| Compound | Symmetry | Theory | Depth of the Cl K edge's first peak under the conduction band by the Bethe-Salpeter equation [eV] |
|---|---|---|---|
| (HF)(ClF) | Cmc21, #36 | BSE on r2SCAN | 7.5 |
| (HF)4(ClF) | P21, #4 | BSE on r2SCAN | 5.6 |